First-principles data

| Formula | Space group | Functional | net magnetization [Bohr magnetons per atom] |
|---|---|---|---|
| KPo | P63/mmc, hexagonal | GGA-PBE | 0.0 |